## BaO3Pd (P6_322)
SG4 results
minimum optical phonon frequency ω_min at the Γ point (imaginary modes negative): -53.09 cm^-1
mean electronic dielectric constant ε∞: 5.242
static refractive index n(0) averaged over directions: 2.289

## CuInY (P6_3/mmc)
vdW-DF-C09 results
density of states within about 0.2 eV of the Fermi energy: 0.624 states/eV per atom

## BeHgMgTe3 (Imm2)
hybrid DFT (HSE06) results
remark: without LO-TO splitting
highest optical phonon frequency at Γ: 439 cm^-1

## Ba2Au2Sn (C2/m)
r²SCAN+D3(BJ) results
density of states within about 0.4 eV of the Fermi energy: 0.361 states/eV per atom